pair of neutral Mg and Zr atoms in vacuum, state: lowest found, ratio: interaction energy / unscreened nuclear repulsion energy
functional: scalar-relativistic r²SCAN
remark: not checked against measurements; r2SCAN's free Zr atom has a configuration that isn't the lowest in CCSD(T)
Coulomb screening factor for atoms 0.9 Å apart: 0.0183
Coulomb screening factor for atoms 1 Å apart: 0.0141
Coulomb screening factor for atoms 1.1 Å apart: 0.0106
Coulomb screening factor for atoms 1.2 Å apart: 0.00789
Coulomb screening factor for atoms 1.3 Å apart: 0.00583
Coulomb screening factor for atoms 1.4 Å apart: 0.00434

polar orthorhombic (Pca21) HfO<sub>2</sub> with Mg on 3.12% of the cation sites and compensating vacancies on 1.56% of the O sites, film orientation (001), biaxial strain -1%, alloy model: one Hf<sub>31</sub>MgO<sub>63</sub> SQS, domain state: single, tensor axes: 1 = long axis, 3 = P direction from the fluorite reference
functional: PBEsol
remark: not checked against measurements
piezoelectric coefficient e<sub>33</sub>: -0.90 C m⁻²
piezoelectric coefficient e<sub>31</sub>: -0.99 C m⁻²
piezoelectric coefficient e<sub>32</sub>: -1.33 C m⁻²
piezoelectric coefficient e<sub>15</sub>: -0.11 C m⁻²
piezoelectric coefficient e<sub>24</sub>: 0.73 C m⁻²

bixbyite indium oxide (#206), Fe-on-In substitution (Fe<sub>In</sub>), S6-symmetric In site, charge +2, 3 unpaired electrons, no free-carrier scattering, 1e20 defects/cm³
functional: PBEsol (partly with r²SCAN force constants) + T-matrix and Boltzmann transport
remark: the same calculation in r2SCAN missed its lab check on dopants that give free carriers; the defect's scattering is probably a little low; leaves out scattering by the defect's spin or reorientation; the change in the bonds probably reaches beyond the atoms calculated
LTC at 300 K with the defect modelled solely by changes in interatomic force constants: 11.4 W/m-K

gas-phase dissociative ionization e⁻ + PHMe2 → PHMe + CH3⁺ + 2 e⁻
functional: PBE0-D3(BJ)//ωB97X-D3(BJ)
remark: not checked against measurements
thermochemical threshold at 0 K: 12.98 eV

a free-standing (112) film of 3 cation layers cut from anatase (I41/amd) TiO2, bare
functional: r²SCAN+rVV10
remark: not checked against measurements
interlayer separation Δz between cation planes 1 and 2 (plane 1 at the surface, two-face average): 2.264 Å

melt-quenched amorphous InGaZnO<sub>4</sub> (quench rate 3 K/ps), O atom (bonded to 2 In and 2 Ga; 3.92 Å from the defect) at interstitial H (charge -1; as a hydroxyl; nearest metals Ga at 2.4 Å, In at 2.5 Å, In at 2.8 Å, In at 3.2 Å and Zn at 3.3 Å)
functional: HSE06 on r²SCAN geometries
remark: such values missed their lab check; a learned potential made the glass; it may ionize in a larger cell; metals trap two of the electrons, and in HSE06 such forms are almost never as stable as charge +1; includes a lasting rearrangement of the glass; the sign means little, as η is near 1
¹⁷O quadrupole coupling constant (C_Q): -2.16 MHz

gas-phase proton-transfer reaction SiHCl<sub>3</sub> + HN(CH<sub>3</sub>)<sub>2</sub> → SiCl<sub>3</sub>N(CH<sub>3</sub>)<sub>2</sub> + H<sub>2</sub>
functional: PW6B95-D3(BJ)//ωB97X-D3(BJ)
remark: the same calculation in ωB97M-V missed its lab check on activation energies
Δ‡H at 298 K (singlet PES, referenced to separated reactants): 120.7 kJ mol⁻¹

an isolated pair of neutral Be and B atoms, lowest electronic state found, positive if the B end is positive
functional: scalar-relativistic r²SCAN
dipole moment at a separation of 0.05 Å: -0.03 D
dipole moment at a separation of 0.07 Å: -0.06 D
dipole moment at a separation of 0.1 Å: -0.12 D
dipole moment at a separation of 0.125 Å: -0.18 D
dipole moment at a separation of 0.15 Å: -0.25 D
dipole moment at a separation of 0.2 Å: -0.38 D

tetragonal P4mm BaTiO<sub>3</sub>(001) ferroelectric capacitor with Ag(001) electrodes under short-circuit boundary conditions, 17 cation planes thick, ending in TiO2, fcc Ag strained to fit the film, abrupt single-domain model
functional: RPBE on r²SCAN+rVV10 geometries
remark: the same calculation in HSE06 missed its lab check; sensitive to the k-mesh; sensitive to spin; carriers spilled into the film in r2SCAN+rVV10, so barriers and fields reflect a pinned band edge, not the interface
Schottky barrier for electrons Φ<sub>Bn</sub> (P away from the contact): -0.20 eV
φ<sub>Bn</sub> at the interface where P points from the film into the electrode: -0.26 eV
hole barrier height for polarization directed away from the interface: 2.07 eV
E<sub>F</sub> − E<sub>V</sub> at the interface that the polarisation points towards: 2.14 eV

the reaction Mo(N(CH3)2)4* + O* → Mo(CH3NCH2)(N(CH3)2)3* + OH* on Mo(321)
functional: rev-vdW-DF2
remark: this method puts whole depositions too far uphill
reaction energy with each species adsorbed separately: -0.01 eV

V_O defect in the interface region of a-HfO<sub>2</sub> on a-Al<sub>2</sub>O<sub>3</sub>, 5.5 Å into the amorphous HfO2 from interface 1, total charge +2, reaction: H in the O vacancy + H on a nearby anion → the vacancy + H2
functional: HISS
remark: one path at one site in one model; not checked against measurements
reverse activation energy: 0.31 eV

bcc Mo(110) / D022 Al3Ta(112) junction, bottom layer first, 12 lower to 3 upper surface cells, strain at most 1%, close-packed rows parallel
functional: PBEsol
remark: the same calculation in r2SCAN missed its lab check; an idealized interface
work of adhesion between bottom Mo and top Al<sub>3</sub>Ta: 4.46 J/m²

free-standing (100) slab of polar orthorhombic (Pca21) Hf<sub>0.5</sub>Zr<sub>0.5</sub>O<sub>2</sub> with 6 cation layers, polar c axis, alternating Hf/Zr planes, 2 × (O → NH) per 26 Å² surface cell on each side
functional: HSE06 on r²SCAN+rVV10 geometries
remark: not checked against measurements; sensitive to the arrangement of H
vacuum level step across the film (positive-polarization side minus negative-polarization side): -0.18 eV
change in ionization potential relative to the bare film (from the bulk VBM, averaged over both surfaces): -2.08 eV

cleavage of the SnFBr–Br bond in gas-phase SnFBr<sub>2</sub>
functional: PBE0-D3(BJ)//ωB97X-D3(BJ)
remark: not checked against measurements
bond cleavage energy at 0 K: 1.40 eV

gas-phase dissociative ionization e⁻ + SiH2(nPr) → SiH(nPr) + H⁺ + 2 e⁻
functional: ωB97M-V//ωB97X-D3(BJ)
remark: not checked against measurements
thermochemical threshold at 0 K: 16.18 eV

monoclinic gallium oxide, Mn interstitial (Mn<sub>i</sub>)
functional: DD-RSH-CAM
remark: a lower state may be missing; less sure for a partly filled d or f shell; an unsure finite-size correction; the carriers may be the host's own; a charge may not be stable; the host's gap may be too wide; this method missed its lab check
(6+/4+) level relative to the valence band maximum: 0.44 eV
(6+/4+) level's depth below the conduction band minimum: 5.31 eV